crystal; system; method; remark; result
InGaZnO4 with an amorphous structure; "O atom (bonded to 1 In and 2 Ga; 3.37 Å from the defect) at interstitial H (charge +1; as a hydroxyl; nearest metals Ga at 2.3 Å, Zn at 2.5 Å, Zn at 2.5 Å, In at 2.6 Å and Zn at 2.7 Å)"; LAK on r²SCAN geometries; "such values missed their lab check; a learned potential made the glass"; electric quadrupole coupling constant C_Q of the O-17 nucleus 5.00 MHz
a-In–Ga–Zn–O with cation ratio In:Ga:Zn = 2:2:1; "O atom (bonded to 2 In and 1 Ga; 3.80 Å from the defect) at interstitial H (charge -1; as a hydroxyl; nearest metals Zn at 2.3 Å, Ga at 2.4 Å, Ga at 2.4 Å, In at 2.8 Å and In at 2.9 Å)"; r²SCAN; "such values missed their lab check; a learned potential made the glass; it may ionize in a larger cell; metals trap two of the electrons, and in HSE06 such forms are almost never as stable as charge +1"; "electric quadrupole coupling constant C_Q of the O-17 nucleus 5.25 MHz; η_Q 0.16"
a-In–Ga–Zn–O with cation ratio In:Ga:Zn = 2:1:2; "O atom (bonded to 3 Zn; 3.16 Å from the defect) at an O vacancy (charge +2; the missing O was bonded to 2 In and 2 Zn; nearest metals In at 2.4 Å, Zn at 2.7 Å, In at 2.8 Å, Zn at 3.2 Å and In at 3.6 Å)"; r²SCAN; "such values missed their lab check; a learned potential made the glass; includes a lasting rearrangement of the glass"; "electric quadrupole coupling constant C_Q of the O-17 nucleus 5.09 MHz; η_Q 0.60"
a-In–Ga–Zn–O with cation ratio In:Ga:Zn = 3:1:2; "O atom (bonded to 2 In and 1 Zn; 3.06 Å from the defect) at interstitial H (charge -1; as a hydroxyl; nearest metals Ga at 2.5 Å, In at 2.8 Å, Zn at 2.8 Å, Zn at 3.2 Å and Ga at 3.3 Å)"; HSE06 on r²SCAN geometries; "such values missed their lab check; a learned potential made the glass; it may ionize in a larger cell; metals trap two of the electrons, and in HSE06 such forms are almost never as stable as charge +1"; electric quadrupole coupling constant C_Q of the O-17 nucleus -5.31 MHz
a-In–Ga–Zn–O with cation ratio In:Ga:Zn = 1:2:1; "O atom (bonded to 1 In, 1 Ga and 1 Zn; 2.86 Å from the defect) at an O vacancy (charge 0; the missing O was bonded to 3 Ga; nearest metals Ga at 1.6 Å, Ga at 1.8 Å, Ga at 2.4 Å, Zn at 2.7 Å and Ga at 3.5 Å)"; HSE06 on r²SCAN geometries; "such values missed their lab check; a learned potential made the glass"; electric quadrupole coupling constant C_Q of the O-17 nucleus 6.03 MHz
amorphous oxide of In and Ga in the atomic ratio 1:1; "O atom (bonded to 3 In; 3.65 Å from the defect) at interstitial H (charge +1; as a hydroxyl; nearest metals Ga at 2.4 Å, Ga at 2.5 Å, In at 2.5 Å, In at 2.6 Å and Ga at 3.1 Å)"; HSE06 on r²SCAN geometries; "such values missed their lab check; a learned potential made the glass"; electric quadrupole coupling constant C_Q of the O-17 nucleus 5.03 MHz
In2O3 with an amorphous structure; O atom (bonded to 4 In at 2.07 to 2.47 Å), quenched, defect-free, sample ID 1; HSE06 on r²SCAN geometries; "such values missed their lab check; a learned potential made the glass"; electric quadrupole coupling constant C_Q of the O-17 nucleus 5.83 MHz
amorphous In-Ga oxide (In:Ga = 3:1); "O atom (bonded to 4 In; 3.58 Å from the defect) at interstitial H (charge -1; as a hydroxyl; nearest metals Ga at 2.4 Å, Ga at 2.5 Å, In at 2.7 Å, Ga at 2.8 Å and In at 3.0 Å)"; HSE06 on r²SCAN geometries; "such values missed their lab check; a learned potential made the glass; it may ionize in a larger cell; metals trap two of the electrons, and in HSE06 such forms are almost never as stable as charge +1; includes a lasting rearrangement of the glass; the sign means little, as η is near 1"; electric quadrupole coupling constant C_Q of the O-17 nucleus -2.17 MHz